formula; space group; case; method; result
Rb2CuRhBr6; Fm-3m; element: Cu; PET-MAD, harmonic (on a structure that the potential relaxed and DFT didn't); "wavenumber of the lowest-lying q = 0 optical phonon computed with an ML potential (negative for an unstable mode) -25 1/cm; highest zone-centre mode wavenumber from an ML force field neglecting LO/TO splitting 205 1/cm; lowest cell-doubling zone-boundary phonon frequency (MLIP, imaginary modes shown as negative) -26 1/cm; frequency of the most unstable phonon mode with a machine-learned interatomic potential (negative, or 0 if all modes are stable) -26 1/cm; highest phonon wavenumber calculated with a machine-learning force field 211 1/cm; MLIP frequency of the octahedral tilting mode (imaginary modes shown as negative) -25 1/cm"
orthorhombic Sr₂VSbO₆; Cmc2₁; -; a learned potential, harmonic, on a structure that the potential relaxed and DFT didn't; "wavenumber of the lowest-lying q = 0 optical phonon computed with an ML potential (negative for an unstable mode) 78 1/cm; highest zone-centre mode wavenumber from an ML force field neglecting LO/TO splitting 859 1/cm; lowest cell-doubling zone-boundary phonon frequency (MLIP, imaginary modes shown as negative) -40 1/cm; frequency of the most unstable phonon mode with a machine-learned interatomic potential (negative, or 0 if all modes are stable) -40 1/cm; highest phonon wavenumber calculated with a machine-learning force field 913 1/cm"
orthorhombic KTlP₂Se₆; Imm2; element: Tl; a learned potential, harmonic, on a structure that the potential relaxed and DFT didn't; "wavenumber of the lowest-lying q = 0 optical phonon computed with an ML potential (negative for an unstable mode) -11 1/cm; highest zone-centre mode wavenumber from an ML force field neglecting LO/TO splitting 513 1/cm; lowest cell-doubling zone-boundary phonon frequency (MLIP, imaginary modes shown as negative) -22 1/cm; frequency of the most unstable phonon mode with a machine-learned interatomic potential (negative, or 0 if all modes are stable) -22 1/cm; highest phonon wavenumber calculated with a machine-learning force field 526 1/cm"
orthorhombic CsNa₂AuTe₂; Cmcm; element: Cs; a learned potential, harmonic, on a structure that the potential relaxed and DFT didn't; "wavenumber of the lowest-lying q = 0 optical phonon computed with an ML potential (negative for an unstable mode) -19 1/cm; highest zone-centre mode wavenumber from an ML force field neglecting LO/TO splitting 210 1/cm; lowest cell-doubling zone-boundary phonon frequency (MLIP, imaginary modes shown as negative) -20 1/cm; frequency of the most unstable phonon mode with a machine-learned interatomic potential (negative, or 0 if all modes are stable) -20 1/cm; highest phonon wavenumber calculated with a machine-learning force field 213 1/cm"
Rb2NaAs; Cmcm; element: Na; PET-OMAD, harmonic (on a structure that the potential relaxed and DFT didn't); "wavenumber of the lowest-lying q = 0 optical phonon computed with an ML potential (negative for an unstable mode) 47 1/cm; highest zone-centre mode wavenumber from an ML force field neglecting LO/TO splitting 247 1/cm; lowest cell-doubling zone-boundary phonon frequency (MLIP, imaginary modes shown as negative) 24 1/cm; frequency of the most unstable phonon mode with a machine-learned interatomic potential (negative, or 0 if all modes are stable) 0 1/cm; highest phonon wavenumber calculated with a machine-learning force field 250 1/cm; ⟨ωph⟩ (ML potential) 86 1/cm"
tetragonal CaTiTaH₆; I4mm; element: H; PET-MAD, harmonic (on a structure that the potential relaxed and DFT didn't); "wavenumber of the lowest-lying q = 0 optical phonon computed with an ML potential (negative for an unstable mode) 149 1/cm; highest zone-centre mode wavenumber from an ML force field neglecting LO/TO splitting 1393 1/cm; lowest cell-doubling zone-boundary phonon frequency (MLIP, imaginary modes shown as negative) 63 1/cm; frequency of the most unstable phonon mode with a machine-learned interatomic potential (negative, or 0 if all modes are stable) 0 1/cm; highest phonon wavenumber calculated with a machine-learning force field 1393 1/cm; ⟨ωph⟩ (ML potential) 850 1/cm"
orthorhombic ordered Ba₀.₇Sr₀.₂Ca₀.₁O; Pmm2; -; a learned potential, harmonic, on a structure that the potential relaxed and DFT didn't; "wavenumber of the lowest-lying q = 0 optical phonon computed with an ML potential (negative for an unstable mode) 32 1/cm; highest zone-centre mode wavenumber from an ML force field neglecting LO/TO splitting 550 1/cm; lowest cell-doubling zone-boundary phonon frequency (MLIP, imaginary modes shown as negative) 16 1/cm; frequency of the most unstable phonon mode with a machine-learned interatomic potential (negative, or 0 if all modes are stable) 0 1/cm; highest phonon wavenumber calculated with a machine-learning force field 580 1/cm; ⟨ωph⟩ (ML potential) 189 1/cm"
K2BaBiH; P4/mmm; element: Ba; PET-MAD, harmonic (on a structure that the potential relaxed and DFT didn't); "wavenumber of the lowest-lying q = 0 optical phonon computed with an ML potential (negative for an unstable mode) 53 1/cm; highest zone-centre mode wavenumber from an ML force field neglecting LO/TO splitting 753 1/cm; lowest cell-doubling zone-boundary phonon frequency (MLIP, imaginary modes shown as negative) -24 1/cm; frequency of the most unstable phonon mode with a machine-learned interatomic potential (negative, or 0 if all modes are stable) -24 1/cm; highest phonon wavenumber calculated with a machine-learning force field 833 1/cm"
monoclinic La₂C₃; C2/m; -; PET-OMat, harmonic (on a structure that the potential relaxed and DFT didn't); "wavenumber of the lowest-lying q = 0 optical phonon computed with an ML potential (negative for an unstable mode) 78 1/cm; highest zone-centre mode wavenumber from an ML force field neglecting LO/TO splitting 1576 1/cm; lowest cell-doubling zone-boundary phonon frequency (MLIP, imaginary modes shown as negative) 7 1/cm; highest phonon wavenumber calculated with a machine-learning force field 1576 1/cm"
hexagonal NaAuTe; P6₃/mmc; element: Na; PET-MAD, harmonic (on a structure that the potential relaxed and DFT didn't); "wavenumber of the lowest-lying q = 0 optical phonon computed with an ML potential (negative for an unstable mode) 22 1/cm; highest zone-centre mode wavenumber from an ML force field neglecting LO/TO splitting 142 1/cm; lowest cell-doubling zone-boundary phonon frequency (MLIP, imaginary modes shown as negative) 15 1/cm; frequency of the most unstable phonon mode with a machine-learned interatomic potential (negative, or 0 if all modes are stable) 0 1/cm; highest phonon wavenumber calculated with a machine-learning force field 172 1/cm; ⟨ωph⟩ (ML potential) 85 1/cm"
monoclinic Rh₃Te₄; C2/m; element: Te; a learned potential, harmonic, on a structure that the potential relaxed and DFT didn't; "wavenumber of the lowest-lying q = 0 optical phonon computed with an ML potential (negative for an unstable mode) 72 1/cm; highest zone-centre mode wavenumber from an ML force field neglecting LO/TO splitting 204 1/cm; lowest cell-doubling zone-boundary phonon frequency (MLIP, imaginary modes shown as negative) 46 1/cm; frequency of the most unstable phonon mode with a machine-learned interatomic potential (negative, or 0 if all modes are stable) 0 1/cm; highest phonon wavenumber calculated with a machine-learning force field 206 1/cm; ⟨ωph⟩ (ML potential) 137 1/cm"
cubic LiScZn₆; Fm3̄m; -; a learned potential, harmonic, on a structure that the potential relaxed and DFT didn't; "wavenumber of the lowest-lying q = 0 optical phonon computed with an ML potential (negative for an unstable mode) 69 1/cm; highest zone-centre mode wavenumber from an ML force field neglecting LO/TO splitting 297 1/cm; lowest cell-doubling zone-boundary phonon frequency (MLIP, imaginary modes shown as negative) 44 1/cm; frequency of the most unstable phonon mode with a machine-learned interatomic potential (negative, or 0 if all modes are stable) 0 1/cm; highest phonon wavenumber calculated with a machine-learning force field 297 1/cm; ⟨ωph⟩ (ML potential) 141 1/cm"